{"formula": "gas-phase reaction of NbBr5 with (CH3)2NNH2 to form Nb(CH3N(CH3)NH)Br4 by proton transfer and HBr elimination", "xc": "ωB97X-D3(BJ)", "Nb–Br interatomic distance for the bond that reacts in the first reactant [angstrom]": 2.45, "Mayer bond order of the reacting Nb-Br bond in the first reactant": 1.16, "net charge on the Nb atom in reactant 1 by Hirshfeld partitioning [e]": 0.61, "internuclear distance of the reacting H–N bond in the second reactant [angstrom]": 1.01, "MBO(H–N) for the reacting bond in the second reactant": 0.99}